Calculations on niobium(III) nitride in Pm-3m (using the NbO cell parameters) with HSE06 hybrid DFT yield a lowest zone-center optical phonon frequency (negative if imaginary) of 170.5 cm^-1.
With DFT (PBEsol), we obtain for InB3N4 in Cm ((001) in-plane biaxial strain of -1%) an elastic strain energy of 3.025 meV atom⁻¹ and an average in-plane stress (tensile positive) of -5.385 GPa.
Calculations on Sb2Se2BrCl in Cm with r2SCAN+D3(BJ) yield a crystal density of 4.912 g/cm3, a ⟨dNN⟩ of 2.821 angstrom, an a-axis lattice constant of 26.17 angstrom, a length of lattice vector b of 4.000 angstrom, a c lattice constant of 6.919 angstrom and a β angle of the conventional unit cell of 105.3 degrees.
Calculations on wurtzite beryllium monosulfide in P63mc (under 1.5 GPa) with HSEsol yield a computed band gap Eg of 4.37 eV. Measurements on BeS (F-43m) at ambient pressure find a band gap of 5.5 eV.
Calculations on Zr2Al in I4/mcm (+4.5% strain along [100], no Poisson relaxation) with HSE06 hybrid DFT yield a DOS within ~0.2 eV of EF of 0.877 states/eV per atom, an elastic strain energy of 17.80 meV atom⁻¹ and a uniaxial normal stress (compression negative) of 6.113 GPa.
With DFT (PBEsol), we obtain for Ag5In in R32 a bulk modulus B of 110 GPa.
With PBEsol+DMFT, we obtain for 1T-chromium disulfide a largest long-lived d-shell local moment in the paramagnetic state of 2.376 Bohr magnetons and a maximum equal-time d-shell moment of 2.840 Bohr magnetons.
With DFT (PBEsol), we obtain for Na3H2At in I4/mmm a bulk modulus B of 19 GPa.